At the HSE06 level, Lu substituting for La in orthorhombic LaInO3 (Pnma) (1 in 8) (remark: doubtful: it includes the strain energy of another functional's geometry) shows a substitutional energy of 0.4 eV.

At the r2SCAN level, the neutral As<sub>Ga</sub> defect in ordered In<sub>0.5</sub>Ga<sub>0.5</sub>As (Pmc2<sub>1</sub>) (32-atom supercell, elemental reference states) shows an E<sub>f</sub> of 2.2 eV.

According to LDA, CsKO (C2/m) (remark: doubtful) has a harmonic average of the effective mass of holes over crystal directions of 4.058 m_e.

At the r2SCAN level, the Sn<sub>Bi</sub> defect (4-fold site) in LaPdBi<sub>2</sub> (C2/m) (1 of 16 replaced) shows a DOS within ~0.4 eV of E<sub>F</sub> of 0.519 states/eV per atom.

According to r2SCAN+rVV10+SOC, Sn substituting for In in Pt3In (C2/m) (1 in 8) has a DOS within ~0.4 eV of E<sub>F</sub> of 0.570 states/eV per atom.

According to HSE12s, the Lu<sub>Ta</sub> defect in anti-CdI2-type Ta<sub>2</sub>C (1 of 18 replaced) has a DOS within ~0.4 eV of E<sub>F</sub> of 0.223 states/eV per atom.

According to TASK, a (100)-oriented MgZn<sub>2</sub>S<sub>2</sub>Te surface (Imm2) (10.0 Å thick film) has a calculated lowest direct bandgap of 3.014 eV.

According to PBEsol, a (110)-oriented Cd<sub>2</sub>OSe surface (I-42d) (5.9 Å thick film) has an E<sub>vac</sub> − E<sub>CBM</sub> of 4.5 eV.

At the PET-MAD-S 1.6 (machine-learned potential) level, the neutral V<sub>Ga</sub> defect (next to 2 Ag, 8 Ga and 2 Sn) in AgGa<sub>6</sub>Sn (P4/mmm) (32-atom supercell, elemental reference states) (remark: doubtful: it relaxed to a cell whose proportions differ from the given one's by over 8%) shows an E<sub>f</sub> of -0.3 eV.

According to HSE12, a nanosheet of Sn<sub>2</sub>Te<sub>3</sub> (Pnma) (thickness 1 layer) has a calculated lowest direct bandgap of 0.691 eV.

At the SevenNet-l3i5 (machine-learned potential) level, Rb<sub>2</sub>Li<sub>4</sub>Ac<sub>2</sub>Bi<sub>3</sub>Sb (Cm) shows a ΔE<sub>f</sub> of -0.6 eV atom⁻¹.

According to PBEsol, La<sub>2</sub>Pd<sub>6</sub>Al (P-3m1) has a mean atomic volume of 18 Å³/atom.

According to LDA, the Se<sub>O</sub> defect in antiperovskite Ba<sub>3</sub>SnO (1 of 8 replaced) has a substitutional energy of 3.8 eV.

At the PBEsol+DMFT level, the neutral V<sub>Cu</sub> defect in LaCuO<sub>3</sub> (R-3c) (supercell size: 40 atoms) shows a maximum long-time d-shell magnetic moment in the paramagnetic phase of 0.072 μ_B and a largest instantaneous d-shell moment m<sub>inst</sub> of 0.937 μ_B.

According to r2SCAN, Ta<sub>2</sub>Ti<sub>3</sub>WMo<sub>10</sub> (Pmmm) has a ΔE<sub>f</sub> of -0.1 eV atom⁻¹.

According to PBEsol+DMFT, the Ir<sub>Si</sub> defect in Ni<sub>2</sub>SiO<sub>4</sub> (Fd-3m) (1 of 4 replaced) has a maximum long-time d-shell magnetic moment in the paramagnetic phase of 1.865 μ_B and a largest instantaneous d-shell moment m<sub>inst</sub> of 1.905 μ_B.

According to MACE-MPA-0 (machine-learned potential), the Ir<sub>Mg</sub> defect (4-fold site) in Mg<sub>2</sub>SiO<sub>4</sub> (Cmc2<sub>1</sub>) (1 of 12 replaced) has a substitutional energy of 6.9 eV.

According to r2SCAN+SOC, a (11-20)-oriented BaCoF<sub>6</sub> surface (R-3m) (3.6 Å thick film) has a largest atomic spin magnetic moment of 3.453 μ_B and a maximum on-site orbital magnetic moment (absolute value) of 0.036 μ_B.

According to HSE06, the neutral Si<sub>Sn</sub> defect in BaPdSnSi<sub>2</sub> (I4mm) (supercell size: 25 atoms) has a DOS within ~0.4 eV of E<sub>F</sub> of 0.301 states/eV per atom.

According to HSE06, a (0001)-oriented Ca<sub>2</sub>Pd<sub>6</sub>Si surface (R-3m) (10.1 Å thick film) has a WF of 4.4 eV.

According to optPBE-vdW, N substituting for O (site 2 of 5) in LuScHfO5 (Cmc21) (1 in 20) has a total spin moment m<sub>s</sub> of the cell of 0.999 μ_B and a largest atomic spin magnetic moment of 0.455 μ_B.

At the PBEsol level, the Cu<sub>Ni</sub> defect in Ca<sub>4</sub>Ni (R-3m) (1 of 7 replaced) shows a substitutional energy of 0.1 eV.

According to vdW-DF2, a neutral B interstitial in Nb2GaN (P63/mmc) (32-atom cell) has a DOS within ~0.4 eV of E<sub>F</sub> of 0.488 states/eV per atom.

According to rMS-RPBEl, the Ni<sub>Pd</sub> defect in PdCuAl<sub>2</sub> (Fm-3m) (1 of 8 replaced) (remark: doubtful: it includes the strain energy of another functional's geometry) has a substitutional energy of 0.6 eV.

At the r2SCAN level, the Cd<sub>Y</sub> defect in YB<sub>6</sub> (Pm-3m) (1 of 8 replaced) shows a unit-cell edge length a of 4.101 angstrom, an average distance from the dopant site to its 24 nearest neighbors of 3.019 angstrom and a ΔV/V (per-atom volumes) of 0.857 %.

According to PBEsol, a (001)-oriented slab of La<sub>2</sub>SnO (film thickness ~9 Å, plane indexed on the ordered lattice, Y replacing the outermost La atoms) has an avg. NN distance r<sub>NN</sub> of 2.511 angstrom, a z<sub>max</sub> − z<sub>min</sub> of the atomic positions of 5.845 angstrom and a minimum distance d<sub>min</sub> from a substitution site to any atom in the rest of the slab of 2.106 angstrom.

According to PET-MAD-S 1.6 (machine-learned potential), the neutral N<sub>i</sub> defect in Zr<sub>2</sub>Rh<sub>3</sub>Si (R-3m) (24-atom supercell, elemental reference states) has an E<sub>f</sub> of -0.1 eV.

According to MACE-MPA-0 (machine-learned potential), In4BiSb3S8 (R-3m) has a c<sub>44</sub> of 4.38 GPa, a highest phonon frequency at q = 0 for the cell used in the calculation of 301.8 cm-1 and a Poisson's ratio (Voigt–Reuss–Hill average) of 0.386.

According to SevenNet-0+D3(BJ) (machine-learned potential), the neutral Al<sub>In</sub> defect in InAl<sub>2</sub>BN<sub>4</sub> (P-42m) (32-atom supercell, elemental reference states) has an E<sub>f</sub> of -3.9 eV.

At the HSE06 level, ReCr<sub>2</sub>O<sub>6</sub> (P4<sub>2</sub>/mnm) (remark: doubtful: it includes the strain energy of another functional's geometry) shows a ΔE<sub>f</sub> of -2.0 eV atom⁻¹.

According to N12, Hg substituting for Ga in Sc5Pt4Ga (P4/mmm) (1 in 4) has a DOS within ~0.4 eV of E<sub>F</sub> of 0.675 states/eV per atom.

According to vdW-DF2, V<sub>4</sub>CuAgGa<sub>2</sub> (Pm) has a ΔE<sub>f</sub> of 0.1 eV atom⁻¹.